polar orthorhombic HfO2 (Pca2_1), pair made of substitutional Mg on the Hf site and substitutional Ta on the Hf site, charge -2, spin 1/2, about C1 symmetry, nucleus: Hf with 7 O at 2.05 to 2.25 Å, 3.56 Å from the atom with the most spin; DD-PBE0 on HSE06 geometries (remark: the electron may be partly the host's own); ∫(ρ↑ − ρ↓) dV over the atom's Voronoi cell: 0.003 electrons
4H-SiC (P6_3mc), pair made of substitutional B on the Si site and substitutional Ge on the Si site, 4H polytype, charge 0, spin 1/2, on the hexagonal site of Si and the hexagonal site of Si, about C1 symmetry, nucleus: Si with 4 C at 1.86 to 1.90 Å, 1.86 Å from the atom with the most spin; HSE06; ∫(ρ↑ − ρ↓) dV over the atom's Voronoi cell: 0.007 electrons; s-orbital spin population in the atom's PAW sphere: -0.003 electrons; p-projected spin magnetization within the atom's PAW sphere: -0.006 electrons; atomic d spin population ρd (PAW sphere): 0.010 electrons